DFT results

r²SCAN run on MgSc₂B₆ (P6/mmm) finished: heat of formation = -0.67 eV per atom
r²SCAN+D3(BJ)-ATM run on Ti₄RuAlN₂ (P6̄m2) finished: volume = 12.5 Å3/atom
r²SCAN run on In₅AlAs₃Bi₃ (P3m1), -3% strain along the [112̄0] axis, no transverse cell relaxation finished: E_strain = 7.334 meV per atom, σ (uniaxial, tension positive) = -2.473 GPa
r²SCAN+rVV10 run on WPtS₃Te (P3m1) (remark: without LO-TO splitting) finished: top zone-centre optical mode = 349 1/cm
r²SCAN run on Li₃Mg₂BiO₆ (C2/m) finished: average of the 6 shortest interatomic distances from the Li site = 2.197 Å
r²SCAN run on CsRb₃AuICl₂ (Pm) finished: lowest optical-branch frequency at the BZ center (negative for an imaginary mode) = 24.69 1/cm, ε_∞ (isotropic average) = 2.689, polarization-averaged long-wavelength refractive index = 1.640
GGA-PBEsol run on Al₃AsSb₂ (Pmm2) finished: bulk modulus = 59 GPa
r²SCAN run on LiNbO3-type ZnSnO3 (R3c), +1.5% uniaxial strain along [0001] finished: average lateral strain = -0.388 %
DFT-LDA run on Mg₃Mn₃Se₄Te₂ (P3m1), lattice parameters set to Mg₃Zn₃Se₄Te₂ values finished: largest local spin magnetic moment μ_spin = 4.759 Bohr magnetons
r²SCAN run on TiNbAlC (P-6m2) finished: calculated band gap E_g = 0.00 eV
r²SCAN+D3(BJ) run on LiNbO3-type ZnGeO₃ (R3c), +2% strain along the [112̄0] axis, no transverse cell relaxation finished: ε_∞ (isotropic average) = 4.387, polarization-averaged long-wavelength refractive index = 2.095
PET-OMat-S (machine-learned potential) run on MnGe₄S₂Se₃ (R3m) (remark: not the ground state) finished: volume = 22.0 Å3/atom